At the ωB97M-V//ωB97X-D3(BJ) level, the gas-phase ion-pair formation e⁻ + MnCp(CO)2(NH3) → MnCp(CO)(NH3)⁻ (as loosely held pieces) + CO⁺ + e⁻ (remark: not checked against measurements; the double hybrid and the other functionals disagree; spin-contaminated) shows a thermochemical threshold energy at 0 K of 15.35 eV.
At the B2GP-PLYP-D3(BJ)//ωB97X-D3(BJ) level, the gas-phase dissociative electron attachment e⁻ + Pd(NH2)(acac) → Pd(acac) + NH2⁻ (acac: acetylacetonato) (remark: not checked against measurements) shows a thermochemical threshold energy at 0 K of 1.56 eV.